First-principles data

We ran SCAN on Pt2PdNiGe4 (Pm) and found that its density of states within about 0.2 eV of the Fermi level is 0.295 states/eV per atom.

We ran PBEsol on orthorhombic FePt2Ni (No. 47) and found that its density of states within about 0.2 eV of the Fermi level is 1.085 states/eV per atom, its mean Fermi velocity is 3.116 10⁵ m/s, its spin polarisation near the Fermi level is -28.08 % and its largest spin moment on one atom is 2.934 μB.

When monoclinic CoPt2NiSi4 (No. 6) (at 6 GPa) is calculated with WC, the density of states within about 0.2 eV of the Fermi level is 0.282 states/eV per atom.

We ran LDA on monoclinic Co2Ni2SiGe3 (No. 6) (-3% uniaxial strain along [010]) and found that its density of states within about 0.2 eV of the Fermi level is 0.377 states/eV per atom, its energy relative to the unstrained cell is 1.927 meV/atom and its uniaxial stress, positive in tension is -1.900 GPa.

We ran r2SCAN on AgSn4 (P-6m2) (remark: doubtful) and found that its density of states within about 0.2 eV of the Fermi level is 0.393 states/eV per atom.

When trigonal Sn2SSe2Te (No. 156) (+1% biaxial strain in the (0001) plane) is calculated with PBEsol+D3(BJ), the density of states within about 0.2 eV of the Fermi level is 0.217 states/eV per atom.

We ran PBEsol on hexagonal TaWMo2As4 (No. 187) and found that its density of states within about 0.2 eV of the Fermi level is 1.033 states/eV per atom.

We ran PBEsol on trigonal In3AsSb2 (No. 156) (+0.5% biaxial strain in the (0001) plane) and found that its density of states within about 0.2 eV of the Fermi level is 0.043 states/eV per atom, its energy relative to the unstrained cell is 0.468 meV/atom and its mean in-plane stress, positive in tension is 0.461 GPa.